Simulation summary

## a-In–Ga–Zn–O with cation ratio In:Ga:Zn = 1:1:4, Zn atom (with a share of the trapped electrons; neighbours O at 1.99, 1.99 and 2.10 Å; nearest metal In at 2.63 Å; 2.35 Å from the defect) at interstitial H (charge -1; as a hydroxyl; nearest metals Zn at 2.3 Å, Zn at 2.7 Å, Zn at 2.7 Å, Ga at 2.8 Å and In at 2.8 Å)
r2SCAN results
remark: such values missed their lab check; a learned potential made the glass; metals trap two of the electrons, and in HSE06 such forms are almost never as stable as charge +1; includes a lasting rearrangement of the glass
nuclear quadrupole coupling constant C_Q of ⁶⁷Zn: 18.3 MHz
EFG tensor asymmetry: 0.41

## a-In–Ga–Zn–O with cation ratio In:Ga:Zn = 1:1:2, Zn atom (bonded to 5 O; 3.77 Å from the defect) at interstitial H (charge -1; as H on metal; nearest metals Ga at 1.7 Å, Zn at 1.8 Å, Zn at 2.3 Å, Ga at 2.4 Å and Ga at 3.5 Å)
r2SCAN results
remark: such values missed their lab check; a learned potential made the glass; usually not the lowest form at this charge
nuclear quadrupole coupling constant C_Q of ⁶⁷Zn: 24.6 MHz
EFG tensor asymmetry: 0.84

## amorphous indium zinc oxide with an atomic In:Zn ratio of 1:2, Zn atom (bonded to 3 O and 1 H; to 4 O without the defect; 1.70 Å from the defect) at an O vacancy holding one H (charge -1; as H on metal; the missing O was bonded to 5 Zn; nearest metals Zn at 1.8 Å, Zn at 1.9 Å, Zn at 2.1 Å, Zn at 2.2 Å and Zn at 2.3 Å)
LAK on r²SCAN geometries results
remark: such values missed their lab check; a learned potential made the glass; it may ionize in a larger cell; metals trap two of the electrons, and in HSE06 such forms are almost never as stable as charge +1
nuclear quadrupole coupling constant C_Q of ⁶⁷Zn: 35.5 MHz

## amorphous indium zinc oxide with an atomic In:Zn ratio of 2:1, Zn atom (bonded to 4 O; 3.65 Å from the defect) (the lower in coupling of 2 such) at an O vacancy (charge +2; the missing O was bonded to 1 In and 3 Zn; nearest metals Zn at 1.9 Å, Zn at 2.3 Å, Zn at 2.4 Å, In at 2.5 Å and In at 3.3 Å)
r2SCAN results
remark: such values missed their lab check; a learned potential made the glass; the sign means little, as η is near 1
nuclear quadrupole coupling constant C_Q of ⁶⁷Zn: 14.2 MHz
EFG tensor asymmetry: 0.95